- In2TiO5 (indium titanium oxide) [#62]: r2SCAN thermal pressure coefficient along the a axis at 300 K 3.1 MPa/K, thermal pressure slope ∂P_th/∂T along b at 300 K 3.6 MPa/K, ∂P_c/∂T at constant strain at 300 K 3.6 MPa/K
- MgNi3B2 (magnesium nickel boride) [#181]: r2SCAN thermal pressure coefficient along the a axis at 300 K 5.5 MPa/K, thermal pressure slope ∂P_th/∂T along b at 300 K 5.5 MPa/K, ∂P_c/∂T at constant strain at 300 K 5.8 MPa/K